First-principles data

With HSE, we obtain for a substitutional Cu impurity at the Al site in cubic AlP a shortest Cu–P bond length, q = 0 of 2.30 Å, a magnitude of the Cu displacement from its lattice site for defect charge 0 of 0.09 Å, a shortest Cu–P bond length, q = -2 of 2.31 Å and a magnitude of the Cu displacement from its lattice site for defect charge -2 of 0.01 Å.